GeH3BCl5NSi (P2_1/m) (at 1 GPa) was studied in rVV10, where its hole effective mass (harmonic mean over directions) equals 2.139 m₀. Within optB88-vdW, Bi2LaLi2Na (P-3m1) (remark: doubtful: the gap is so narrow that the bands may be inverted) is found to have a hole effective mass (harmonic mean over directions) of 0.260 m₀. Within DFT-PBEsol, HgPbCs2Cl6 (Fm-3m) (-3.6% uniaxial strain along [111], other dimensions held) is found to have a hole effective mass (harmonic mean over directions) of 0.424 m₀, an energy relative to the unstrained structure of 6.232 meV per atom and a uniaxial normal stress (compression negative) of -1.536 GPa. Within DFT (r2SCAN), CaMgAsO4F (C2/c) is found to have a hole effective mass (harmonic mean over directions) of 4.381 m₀. Within AM05+U, CrFrSe2 (R-3m) is found to have a hole effective mass (harmonic mean over directions) of 0.442 m₀ and a largest atomic spin magnetic moment of 3.340 μ_B. Within BEEF-vdW, C6H2B2Cl2Se4 (P-1) (-3% biaxial strain in the (001) plane) (remark: doubtful) is found to have a hole effective mass (harmonic mean over directions) of 2.217 m₀. AgLa2LiO2Te2 (P-4m2) was studied in r2SCAN+D4, where its hole effective mass (harmonic mean over directions) equals 0.464 m₀. Within rVV10, C24H15BiF6O8S8 (P-1) (remark: doubtful) is found to have a hole effective mass (harmonic mean over directions) of 1.956 m₀. C16H12N8Se2 (P-1) (at 4.5 GPa) was studied in r2SCAN+D3(BJ) (remark: doubtful), where its hole effective mass (harmonic mean over directions) equals 2.679 m₀. ordered MgSe0.125Te0.875 (Pmm2) was studied in DFT (LDA), where its hole effective mass (harmonic mean over directions) equals 0.374 m₀. Within HSE06+D3(BJ), C18H16N4O2 (P-1) (at 6 GPa) (remark: doubtful) is found to have a hole effective mass (harmonic mean over directions) of 2.603 m₀. AuIrS4 (P2/m) (+2.25% biaxial strain in the (001) plane) was studied in DFT (r2SCAN) (remark: doubtful), where its hole effective mass (harmonic mean over directions) equals 0.836 m₀. Within rev-vdW-DF2, Pd4Te3SeCl8 (Cm) is found to have a hole effective mass (harmonic mean over directions) of 0.963 m₀. Within r2SCAN-L, anticotunnite Li2O (-1.5% uniaxial strain along [001]) is found to have a hole effective mass (harmonic mean over directions) of 1.606 m₀. Within DFT-PBEsol, RhBa3C3N3 (P6_3/m) (at 6 GPa) is found to have a hole effective mass (harmonic mean over directions) of 1.021 m₀. MnAgKCl6 (P312) was studied in SCAN+rVV10 (remark: doubtful), where its hole effective mass (harmonic mean over directions) equals 4.287 m₀.